When an O atom (bonded to 3 In and 1 Ga; 3.10 Å from the defect) at an O vacancy holding one H (charge +1; as H on metal; the missing O was bonded to 1 In, 1 Ga and 1 Zn; nearest metals In at 2.0 Å, Zn at 2.0 Å, Ga at 3.4 Å, In at 3.6 Å and Zn at 4.1 Å) in low-density a-InGaZnO4 (ρ = 4.75 g/cm³) is calculated with HSE06 on r2SCAN geometries (remark: such values missed their lab check; a learned potential made the glass), the quadrupole coupling C_Q of ¹⁷O is -3.99 MHz.